{"formula": "Cl adatom on Ta-precovered, Si-terminated TaSi2(10-12) (17.7 Ta/nm²)", "case": "1.53 nm² surface supercell", "xc": "optB88-vdW//rev-vdW-DF2", "remark": "the same calculation in rev-vdW-DF2 missed its lab check on clean surfaces; the surface itself rearranges; an adsorbed state may be short-lived; the layer has a lower arrangement that the search missed", "adsorption energy E_ads (negative = bound) [eV]": -4.96}
{"formula": "MoO2Cl2* on m-ZrO2(001) fluorinated with 7.5 bridging F per nm²", "case": "adsorbed without dissociation, 0.93/nm²", "xc": "RPBE-D3//r²SCAN+rVV10", "remark": "not checked against measurements", "adsorption energy (negative if bound) [eV]": -1.49}
{"formula": "Rh(EtCp)(cod) adsorbed on Rh(211) precovered with 7.3 CO per nm²", "case": "1.78 nm² cell, cod: 1,5-cyclooctadiene", "xc": "RPBE//rev-vdW-DF2", "remark": "the same calculation in rev-vdW-DF2 missed its lab check on clean surfaces", "adsorption energy E_ads (negative = bound) [eV]": 2.44}
{"formula": "NiCp2 adsorbed on Ni/Si-terminated NiSi(111) precovered with 5.2 Cl per nm²", "case": "1.54 nm² surface supercell", "xc": "rev-vdW-DF2", "remark": "this method missed its lab check on clean surfaces; the layer rearranges into a higher form than its reference, and a lower one may exist; the search may have missed a lower arrangement of the layer", "adsorption energy E_ads (negative = bound) [eV]": -1.24, "adsorption energy difference from the bare surface (positive if weaker) [eV]": 0.66}